Calculations on the surface reaction Ru(C2H5)Cl3* + H* ⟶ RuCl3* + C2H6* on the Ru(0001) slab with r2SCAN+rVV10//rev-vdW-DF2 (remark: this method puts whole depositions too far uphill) yield a surface reaction energy ΔE, each adsorbate in its own cell of 0.77 eV.
With r2SCAN+rVV10, we obtain for a substrate-free ZrO2 film with a thickness of 3 cation layers, cut parallel to the (010) plane of the polar Pca21 crystal (polar axis c, bare) (remark: the same calculation in HSE06 missed its lab check; it may have no barrier to the lower form; only metastable; the k-mesh can miss a band edge) a bulk-based ionization potential (IP) of the surface with higher E_vac of 7.79 eV and an ionisation energy I from bulk E_v at the face with lower E_vac of 7.47 eV.
Calculations on the reaction Ru(tmm)(CO)3 → Ru(tmm)(CO)2* + CO (Ru(tmm)(CO)3 = tricarbonyl(trimethylenemethane)ruthenium) at a full inhibitor layer of pyridine (bound by pyridine + H* → C5H6N*; 1.4 per nm²), less one molecule per cell, on amorphous TiO2 with 4.1 OH/nm² (1.46 nm² cell, gas at 10 Pa) with transition-state theory on ωB97M-V//r2SCAN+rVV10 (remark: not checked against measurements; an unconfirmed saddle; one patch of a glass that a learned potential made; with estimated vibrations) yield a log10(r_net / s⁻¹) per site at 150 °C, competing reactions neglected of -12.9, a log10(r_net / s⁻¹) per site at 250 °C, competing reactions neglected of -10.6 and a log10(r_net / s⁻¹) per site at 350 °C, competing reactions neglected of -9.0.
Calculations on a H interstitial defect in wurtzite AlN (#186) (charge -1, C3v symmetry, local vibrational mode: the 2nd highest of 2) with r²SCAN yield a KE(defect H)/KE(mode) of 0.95 and an inclination to the c axis of the motion of the hydrogen atom in the defect of 1 deg.
Calculations on the reaction Al(CH3CH(CH2)CH3)2Cl* → Al(CH3CH(CH2)CH3)2* + Cl* on Al/Ir-terminated IrAl(110) with r2SCAN+rVV10//rev-vdW-DF2 (remark: the same calculation in rev-vdW-DF2 missed its lab check; the saddle has no imaginary mode on a rigid slab; the saddle is mainly another motion than the bond's breaking; the top lies below the separated reactants or products) yield an E_TS relative to the gas-phase reactant of -2.50 eV.
Calculations on an O atom (bonded to 2 In and 2 Zn; to 2 In and 1 Zn without the defect; 3.75 Å from the defect) at interstitial H (charge -1; as a hydroxyl; nearest metals Zn at 2.6 Å, In at 2.7 Å, In at 2.8 Å, Zn at 2.9 Å and In at 3.1 Å) in amorphous In-Zn oxide (In:Zn = 2:1) with HSE06 on r2SCAN geometries (remark: such values missed their lab check; a learned potential made the glass; it may ionize in a larger cell; metals trap two of the electrons, and in HSE06 such forms are almost never as stable as charge +1) yield a C_Q(¹⁷O) of -2.17 MHz.
With LAK ΔSCF on r2SCAN geometries, we obtain for an O atom (neighbours Zn at 1.97 Å (which has 4 O), Zn at 1.99 Å (4 O), Zn at 2.01 Å (4 O), Zn at 2.03 Å (4 O)) in amorphous phase of In-Ga-Zn-O with 1:1:4 cation stoichiometry (defect-free, quenched sample 3) (remark: not checked against measurements; a learned potential made the glass) an E_B(O 1s) − ⟨E_B(O 1s, defect-free film)⟩ of -0.50 eV.
With DD-r2SCAN, we obtain for a Si self-interstitial in beta-Si3N4 (in its lowest form at each charge) (remark: not checked against measurements) a P_min (q = +2, E_F at VBM), lowest principal value of the elastic dipole tensor P_ij (P > 0 for expansion) of -1.0 eV, an intermediate principal value of the elastic dipole tensor (positive = expansive) for charge state +2, Fermi level at the VBM of 10.0 eV and a largest eigenvalue of the defect force-dipole tensor at charge +2, with the Fermi level at the valence band edge (positive when the defect expands the lattice) of 12.2 eV.